DFT results

r2SCAN+rVV10 gives the Al_5 cluster on α-cristobalite SiO2(101) (2.4 OSiMe3/nm², 2.4 OH/nm²) (remark: this method missed its lab check; reactions weren't searched for, so a lower one may exist) an energy difference E(surface bonds broken) − E(lowest intact form) of -1.34 eV.